[DFT (PBEsol)] monoclinic Ba4SnGeBi4 [Cm, no. 8], biaxially strained by +2.4% in the (010) plane: theoretical band gap = 0.00 eV
[DD-RSH-CAM] CdTe [P42/mnm], +1.12% shear strain between [001] and [110]: theoretical band gap = 1.69 eV; vs experiment: unstrained CdTe (zincblende, F-43m): band gap 1.49 eV (298 K, direct)
[hybrid DFT (HSE06)] rock salt YN, biaxially strained by -0.8% in the (110) plane: theoretical band gap = 1.04 eV; vs experiment: unstrained YN (Fm-3m): band gap 1.5 eV
[hybrid DFT (HSE06)] rhombohedral CdHg3S4 [R3m, no. 160]: theoretical band gap = 0.71 eV